{"formula": "Cu4Ga3O8Y", "sg": "#12", "xc": "r2SCAN", "volume [Å³ per atom]": 12.1}
{"formula": "C2SSe5Tl4", "sg": "#1", "xc": "r2SCAN", "density [g/cm³]": 6.328, "mean distance to the nearest neighbour [Å]": 2.276, "lattice constant a [Å]": 6.593, "lattice constant b [Å]": 6.611, "lattice constant c [Å]": 9.286, "mean distance from S to its nearest neighbour [Å]": 1.686}
{"formula": "Ga2OY4(100) surface", "sg": "#139", "case": "thickness t = 6.7 Å", "xc": "MACE-MPA-0 (machine-learned potential)", "surface energy [J/m²]": 0.93}
{"formula": "BaPb4S4Te", "sg": "#44", "xc": "PET-OMat-S (machine-learned potential)", "formation energy [eV per atom]": -0.80}
{"formula": "Al2FeZr6", "sg": "#189", "case": "neutral Al_Zr defect (14-fold site), periodic cell with 27 atoms", "xc": "r2SCAN", "density of states within about 0.4 eV of the Fermi level [states/eV per atom]": 0.916}
{"formula": "Al3Pd4Ti(11-20) surface", "sg": "#166", "case": "thickness t = 6.5 Å", "xc": "EAM (force field)", "surface energy [J/m²]": 1.27}
{"formula": "Cd5S2Se4Zn", "sg": "#8", "case": "Sb_Se defect (site 3 of 4), 1 out of 12", "xc": "r2SCAN", "lattice constant a [Å]": 15.80, "lattice constant b [Å]": 4.156, "lattice constant c [Å]": 10.18, "mean distance from the doped site to its 4 nearest neighbours [Å]": 2.707, "change in volume per atom [%]": 1.023}
{"formula": "Pt9ZnIn2", "sg": "P4/mmm", "case": "Au substituting for Pt (site 1 of 4), 1 in 18", "xc": "r2SCAN", "density of states within about 0.4 eV of the Fermi level [states/eV per atom]": 0.661}